The (11-20) surface plane of intermetallic Ti3Cu4Al2 [P-3m1] (film 6.4 angstroms in thickness) was studied in DFT (r2SCAN), where its D(E) averaged from about 0.2 eV below to about 0.2 eV above E_F equals 0.556 states/eV per atom, its degree of spin polarisation around E_F equals 1.79 % and its largest single-site spin moment (m_max) equals 0.981 μ_B.

Within DFT (LDA), the (11-20) surface of Ag4Cu3Al [R3m] (4.2 Å film) is found to have a calculated band-gap energy of 0.00 eV.

Within vdW-DF-C09, MoInO4 (molybdenum indium oxide) [Cmmm] is found to have a net spin moment of 0.17 Bohr magnetons per atom.

Within r2SCAN+SOC, Al-site Sn (SnAl) in intermetallic La2PtAl [R3m] (1 out of 8) (remark: doubtful: it includes the strain energy of another functional's geometry) is found to have a substitution energy E_sub of -0.27 eV.

Within hybrid DFT (HSE06), a neutral Ta vacancy (next to 2 Al, 6 Ta and 6 W) in Ta6W5Al [C2/m] (24-atom cell, from the pure elements) (remark: doubtful: it includes the strain energy of another functional's geometry) is found to have an energy of formation of 4.59 eV.

Within DFT (LDA), the (10-10) surface of Sc3Ga4Ge2 [P-62m] (11.9 Å film) is found to have an E_vac − E_F of 3.68 eV.

Within r2SCAN+rVV10, the (010) surface plane of intermetallic NbVMo3 [Cmcm] (film 15.6 angstroms in thickness) is found to have a D(E) averaged from about 0.2 eV below to about 0.2 eV above E_F of 0.742 states/eV per atom.

A neutral W vacancy (VW) (next to 6 Ta and 2 W) in intermetallic Ta2W3 [R-3m] (supercell of 35 atoms, under tantalum-rich conditions) was studied in DFT (PBEsol), where its energy of formation equals 3.41 eV.

Within HSE12s, the (100) surface plane of Cs3TaO4 (cesium tantalum oxide) [I-42m] (film 6.1 angstroms in thickness) is found to have a valence band maximum below the vacuum level of 4.92 eV.

A neutral Mo vacancy (site 3 of 5) in TaMo7N8 [Cm] (32-atom cell, from the pure elements) was studied in MACE-MPA-0 (machine-learned potential) (remark: doubtful), where its energy of formation equals 0.94 eV.

Hf-site Y (YHf) in ferroelectric orthorhombic HfO2 (doped with 25% yttrium) was studied in hybrid DFT (HSE06), where its calculated largest energy gap near the Fermi level equals 4.877 eV, its calculated energy separation between the highest filled and lowest empty states equals 0.000 eV, its total spin moment m_s of the cell equals 1 μ_B and its largest single-site spin moment (m_max) equals 0.329 μ_B. Experimentally, undoped HfO2 (phase not stated) has a band gap of 5.6 eV.

intermetallic Zr3PdZn2 [P4/mmm] was studied in hybrid DFT (HSE06), where its D(E) averaged from about 0.4 eV below to about 0.4 eV above E_F equals 0.628 states/eV per atom.